Mo1 N2 W1 [P6_3/mmc], (0001)-plane biaxial strain: -1.5% / PBE / electronic density of states near the Fermi level (within about 0.2 eV) 0.356 states/eV per atom / E_strained − E_unstrained 10.62 meV per atom / direction-averaged in-plane stress σip (positive for tension) -11.73 GPa
Sr2BiNbO6 [P4/mmm] / r2SCAN / electronic density of states near the Fermi level (within about 0.2 eV) 0.128 states/eV per atom